Calculated properties

## product complex of the gas-phase silylation NbCp(CO)4 + SiH4 → Nb(SiH3)(CO)4 + CpH, in the singlet electronic state
ωB97X-D3(BJ) results
H-C distance (bond that the reaction forms): 1.10 Å
H-C Mayer bond order (bond that the reaction forms): 0.95